According to PBE, S4 Ta1 in P4/mcc, tetragonal has a volume of 19.2 Å³/atom.
According to SevenNet-l3i5+D3(BJ) (machine-learned potential), Cu2ZnSnS3Se in C2 has a volume of 20.3 Å³/atom.
At the Buckingham (force field) level, rutile TiO2 in P42/mnm (+2% uniaxial strain along [001], other dimensions held) shows a lowest optical phonon at the zone centre (negative if imaginary) of 153.3 cm⁻¹.
According to PBE, K1 La1 S1 Te1 in R3m, rhombohedral has a volume of 34.2 Å³/atom.
At the r2SCAN+D3(BJ) level, gamma-ZnCl2 (remark: doubtful: it includes the strain energy of another functional's geometry) shows an energy relative to the Pna21 structure of -3.44 meV/atom.
At the PBEsol level, Al3 C5 Hf3 in P6_3/mmc, hexagonal (under biaxial strain of +0.5% in the (0001) plane) shows a lattice constant a of 3.324 Å, a lattice constant c of 27.19 Å, a density of 8.635 g/cm³, a mean distance to the nearest neighbour of 2.126 Å, a shortest distance from C to its first shell of neighbours of 1.919 Å and a longest distance from C to its first shell of neighbours of 2.342 Å.
According to PBEsol, Ba3 Hf1 O9 Ti2 in Cm, monoclinic has a formation energy of -3.31 eV/atom.
At the r2SCAN level, 14H-SiC in P3m1, trigonal (under biaxial strain of +1.5% in the (10-10) plane) shows a mean in-plane stress, positive in tension of 8.210 GPa.
According to PBEsol, La2 Lu1 O6 Y1 in P3m1, trigonal (under biaxial strain of -2% in the (0001) plane) has a lattice constant a of 3.686 Å, a lattice constant c of 11.98 Å, a density of 7.513 g/cm³, a mean distance to the nearest neighbour of 2.294 Å, a shortest distance from Lu to its first shell of neighbours of 2.186 Å and a longest distance from Lu to its first shell of neighbours of 2.193 Å.
According to LDA, In10SbP3As6 in P1 has a calculated band gap of 0.00 eV.
According to MACE-MPA-0 (machine-learned potential), Ge1 In1 Sr1 in Pnma, orthorhombic has a lowest optical phonon at the zone centre (negative if imaginary) of 17.78 cm⁻¹.
At the PBE+D3(BJ) level, Br1 Hg1 P1 Sr1 in Pmm2, orthorhombic (remark: without LO-TO splitting) shows a highest zone-center phonon of 330 cm-1.